Computed values

| compound | symmetry | case | theory | result |
|---|---|---|---|---|
| hexagonal Nb$_2$CaCN$_2$ | P6$_3$/mmc, #194 | spin-orbit: if heavy | r2SCAN meta-GGA | α²F-weighted log-average phonon energy from r2SCAN, including any correction for SOC 22.6 meV; clean-limit λ$_L$ (r2SCAN, SOC-corrected where applicable) 77 nm; ξ$_{clean}$ (r²SCAN, incl. spin-orbit coupling correction, if any) 51 nm; relative width of the superconducting gap distribution on the Fermi surface in r2SCAN, with any spin-orbit coupling correction 19 %; λ × mean-squared phonon energy from r2SCAN (SOC correction included, if any) 896 meV² |
| hexagonal Co$_3$Mn$_3$Ge$_2$As(11$\bar{2}$1) slab | P$\bar{6}$2m, #189 | - | r2SCAN meta-GGA | surface formation energy 1.25 J/m2 |
| orthorhombic RuTcY | Amm2, #38 | - | r2SCAN meta-GGA | bulk modulus 171 GPa |
| monoclinic Al$_4$Co$_2$O$_9$ | C2/m, #12 | - | r2SCAN meta-GGA | bulk modulus 206 GPa |
| CdSb2O4 | P42/mbc | - | r2SCAN meta-GGA | magnetic moment 0.00 μB/atom |
| double perovskite Ca2FeOsO6 | P21/c | - | r2SCAN+U | bulk modulus 180 GPa |
| orthorhombic InAsS$_3$ | Cmc2$_1$, #36 | - | DD-r2SCANH with spin-orbit coupling | DD-r²SCANH E$_g$(min. direct) − E$_g$(fundamental) 0.53 eV |
| tetragonal Ir$_2$VLuSb$_2$ | I$\bar{4}$2d, #122 | temperature: 300 | r2SCAN meta-GGA | largest principal value of the r2SCAN BTE lattice thermal conductivity tensor at 300 K 6.62 W/(m K); isotope-pure κ$_{ph}$ at T = 300 K, averaged over directions (BTE, r2SCAN) 6.36 W/(m K); four-phonon scattering fraction for heat-carrying modes at 300 K from the Boltzmann transport equation with r2SCAN 4.1 %; Λ$_{50}$ at 300 K (phonon BTE, r2SCAN) 55.1 nm; κ$_{ph}$,a (300 K, r2SCAN BTE) 6.62 W/(m K); phonon thermal conductivity along b at 300 K from r²SCAN Boltzmann transport calculations 6.62 W/(m K) |
| cubic SnAuHf | F$\bar{4}$3m, #216 | - | Meep, on r2SCAN | dense L/S contrast of the mask 93.0 %; mask-induced best-focus difference between two pitches 12.4 nm |
| rhombohedral KGeB$_3$ | R$\bar{3}$m, #166 | temperature: 300 | r2SCAN meta-GGA | lattice thermal conductivity along the c axis at 300 K (BTE, r2SCAN) 15.42 W/(m K) |
| tetragonal Ga$_8$Cu$_2$La(101) slab | I4/mmm, #139 | - | r2SCAN meta-GGA | surface formation energy 0.93 J/m2 |
| tetragonal NiBaC$_2$ | P4$_1$, #76 | - | r2SCAN+rVV10 | magnetic moment 0.00 μB/atom |